First-principles data

According to PBEsol on rescaled r2SCAN geometries, (001) cleavage through a layer of interstitial C in MoSi$_2$ (I4/mmm, tetragonal) (C11b structure, 2.44 C per nm² or 1 per 4 primitive cells of the plane, charge-neutral cell, cleaved between atomic planes 1.33 Å apart, Si-terminated on both sides) (remark: not checked against measurements) has a change in work of separation per C solute atom vs. the undoped crystal, without surface relaxation of -2.87 eV, a peak cohesive stress in unrelaxed cleavage, approximated by the stress at r2SCAN's peak-stress opening of 31.0 GPa and a peak traction change Δσ$_{max}$/σ$_{max}$,0 relative to the pure crystal (estimated at the r²SCAN peak opening) of -13.5 %.